HSE06 run on hafnium zirconate (Pc), scandium on the hafnium site complexed with an interstitial hydrogen atom, polar orthorhombic phase, Hf and Zr in alternate (001) planes, charge +1, spin 1/2, about C1 symmetry, nucleus: O with 1 Sc at 2.15 Å, 1 Hf at 2.26 Å and 1 Zr at 2.28 Å, with the most spin finished: ¹⁷O A-tensor eigenvalue of smallest magnitude = 74.4 MHz, principal component of A(¹⁷O) with the second-largest magnitude = 75.4 MHz, largest-magnitude principal value of the ¹⁷O hyperfine tensor = -290 MHz, core-polarization contribution to the ¹⁷O isotropic hyperfine coupling constant = 104 MHz
HSE06 run on cubic yttrium(III) oxide (Ia-3), calcium on the yttrium site complexed with silicon on the yttrium site, charge -1, spin 1/2, on the Y site with 6 O at a mean 2.28 Å and the Y site with 6 O at a mean 2.28 Å, about C1 symmetry, nucleus: O with 1 Si at 1.66 Å and 3 Y at 2.52 to 2.68 Å, 2.66 Å from the atom with the most spin (remark: this charge is never the stable one) finished: ¹⁷O A-tensor eigenvalue of smallest magnitude = -31.3 MHz, principal component of A(¹⁷O) with the second-largest magnitude = -31.9 MHz, largest-magnitude principal value of the ¹⁷O hyperfine tensor = -37.2 MHz, core-polarization contribution to the ¹⁷O isotropic hyperfine coupling constant = 0.67 MHz
HSE06 run on monoclinic hafnium dioxide (P21/c), silicon on the hafnium site complexed with tungsten on the hafnium site, charge -2, spin 1, about C1 symmetry, nucleus: O with 1 Si at 1.67 Å, 1 Hf at 2.15 Å and 1 W at 2.15 Å, 2.15 Å from the atom with the most spin (remark: may be spin-contaminated) finished: ¹⁷O A-tensor eigenvalue of smallest magnitude = 18.7 MHz, principal component of A(¹⁷O) with the second-largest magnitude = 25.4 MHz, largest-magnitude principal value of the ¹⁷O hyperfine tensor = 38.8 MHz, core-polarization contribution to the ¹⁷O isotropic hyperfine coupling constant = -2.73 MHz
HSE06 run on monoclinic zirconium oxide, aluminum on the zirconium site complexed with tantalum on the zirconium site, charge -1, spin 1/2, about C1 symmetry, nucleus: O with 3 Zr at 2.14 to 2.26 Å and 1 Ta at 2.21 Å, 2.21 Å from the atom with the most spin finished: ¹⁷O A-tensor eigenvalue of smallest magnitude = -1.34 MHz, principal component of A(¹⁷O) with the second-largest magnitude = 4.65 MHz, largest-magnitude principal value of the ¹⁷O hyperfine tensor = 6.55 MHz, core-polarization contribution to the ¹⁷O isotropic hyperfine coupling constant = 0.10 MHz
HSE06 run on rock salt magnesia, gallium on the magnesium site complexed with scandium on the magnesium site, charge +1, spin 1/2, about C2v symmetry, nucleus: O with 5 Mg at 2.07 to 2.13 Å and 1 Ga at 2.17 Å, 2.17 Å from the atom with the most spin, mean of 2 alike (remark: this charge is never the stable one) finished: ¹⁷O A-tensor eigenvalue of smallest magnitude = -107 MHz, principal component of A(¹⁷O) with the second-largest magnitude = -107 MHz, largest-magnitude principal value of the ¹⁷O hyperfine tensor = -143 MHz, core-polarization contribution to the ¹⁷O isotropic hyperfine coupling constant = 7.72 MHz
HSE06 run on θ-Al2O3 (C2/m), F on O's site next to interstitial H, charge -1, spin 1/2, on the O site with 3 Al at a mean 1.83 Å, about C1 symmetry, nucleus: O with 3 Al at 1.78 to 1.85 Å, 3.37 Å from the atom with the most spin (remark: this charge is never the stable one) finished: ¹⁷O A-tensor eigenvalue of smallest magnitude = -73.8 MHz, principal component of A(¹⁷O) with the second-largest magnitude = -74.3 MHz, largest-magnitude principal value of the ¹⁷O hyperfine tensor = -89.2 MHz, core-polarization contribution to the ¹⁷O isotropic hyperfine coupling constant = 2.46 MHz
HSE06 run on quartz (silicon dioxide) (P3221), boron on the silicon site complexed with an interstitial sodium atom, charge -1, spin 1/2, about C1 symmetry, nucleus: O with 2 Si at 1.60 to 1.75 Å and 1 Na at 2.23 Å, 1.75 Å from the atom with the most spin (remark: this charge is never the stable one) finished: ¹⁷O A-tensor eigenvalue of smallest magnitude = -148 MHz, principal component of A(¹⁷O) with the second-largest magnitude = -150 MHz, largest-magnitude principal value of the ¹⁷O hyperfine tensor = -195 MHz, core-polarization contribution to the ¹⁷O isotropic hyperfine coupling constant = 9.49 MHz
HSE06 run on wurtzite ZnO (P63mc), Mo on Zn's site, charge +2, spin 1, about C3v symmetry, nucleus: O with 1 Mo at 1.91 Å and 3 Zn at 2.05 to 2.13 Å, 1.91 Å from the atom with the most spin, mean of 3 alike finished: ¹⁷O A-tensor eigenvalue of smallest magnitude = 4.86 MHz, principal component of A(¹⁷O) with the second-largest magnitude = 6.70 MHz, largest-magnitude principal value of the ¹⁷O hyperfine tensor = -10.6 MHz, core-polarization contribution to the ¹⁷O isotropic hyperfine coupling constant = 2.00 MHz
HSE06 run on A-lanthanum(III) oxide, fluorine on the oxygen site complexed with a vacant oxygen site, charge -2, spin 3/2, on the O site with 6 La at a mean 2.73 Å and the O site with 4 La at a mean 2.39 Å, about Cs symmetry, nucleus: O with 4 La at 2.30 to 2.48 Å, 4.63 Å from the atom with the most spin (remark: the ground state is unsure) finished: ¹⁷O A-tensor eigenvalue of smallest magnitude = 0.94 MHz, principal component of A(¹⁷O) with the second-largest magnitude = -1.68 MHz, largest-magnitude principal value of the ¹⁷O hyperfine tensor = -2.93 MHz, core-polarization contribution to the ¹⁷O isotropic hyperfine coupling constant = 1.46 MHz
HSE06 run on rutile germanium oxide, chromium on the germanium site, charge -1, spin 3/2, about D2h symmetry, nucleus: O with 3 Ge at 1.86 to 1.92 Å, 3.46 Å from the atom with the most spin, mean of 4 alike finished: ¹⁷O A-tensor eigenvalue of smallest magnitude = -0.68 MHz, principal component of A(¹⁷O) with the second-largest magnitude = -0.79 MHz, largest-magnitude principal value of the ¹⁷O hyperfine tensor = -1.51 MHz, core-polarization contribution to the ¹⁷O isotropic hyperfine coupling constant = 0.06 MHz
HSE06 run on zircon-type ZrSiO4, nitrogen on the oxygen site, charge +3, spin 1, about C1 symmetry, nucleus: O with 1 Si at 1.63 Å and 2 Zr at 2.12 to 2.35 Å, 2.7 Å from the atom with the most spin (remark: this charge is never the stable one; a lower, rearranged state exists) finished: ¹⁷O A-tensor eigenvalue of smallest magnitude = -2.13 MHz, principal component of A(¹⁷O) with the second-largest magnitude = -2.22 MHz, largest-magnitude principal value of the ¹⁷O hyperfine tensor = -8.95 MHz, core-polarization contribution to the ¹⁷O isotropic hyperfine coupling constant = 1.54 MHz
HSE06 run on bixbyite indium sesquioxide (Ia-3), tellurium on the oxygen site, charge +1, spin 1/2, about C1 symmetry, nucleus: O with 4 In at 2.14 to 2.28 Å, 3.36 Å from the atom with the most spin (remark: this charge is never the stable one) finished: ¹⁷O A-tensor eigenvalue of smallest magnitude = -37.2 MHz, principal component of A(¹⁷O) with the second-largest magnitude = -38.0 MHz, largest-magnitude principal value of the ¹⁷O hyperfine tensor = -63.8 MHz, core-polarization contribution to the ¹⁷O isotropic hyperfine coupling constant = 6.46 MHz
HSE06 run on anatase (titania), magnesium on the titanium site complexed with nitrogen on the oxygen site, charge 0, spin 1/2, about Cs symmetry, nucleus: O with 1 N at 1.36 Å and 3 Ti at 2.06 to 2.60 Å, 1.36 Å from the atom with the most spin finished: ¹⁷O A-tensor eigenvalue of smallest magnitude = 17.2 MHz, principal component of A(¹⁷O) with the second-largest magnitude = 22.6 MHz, largest-magnitude principal value of the ¹⁷O hyperfine tensor = -139 MHz, core-polarization contribution to the ¹⁷O isotropic hyperfine coupling constant = 44.5 MHz
HSE06 run on ZB indium(III) phosphide, oxygen on the phosphorus site complexed with silicon on the indium site, charge +1, spin 1/2, about Cs symmetry, nucleus: O with 1 Si at 1.62 Å and 1 In at 2.27 Å, part of the defect, 3.2 Å from the atom with the most spin (remark: this charge is never the stable one) finished: ¹⁷O A-tensor eigenvalue of smallest magnitude = -118 MHz, principal component of A(¹⁷O) with the second-largest magnitude = -118 MHz, largest-magnitude principal value of the ¹⁷O hyperfine tensor = -133 MHz, core-polarization contribution to the ¹⁷O isotropic hyperfine coupling constant = 0.69 MHz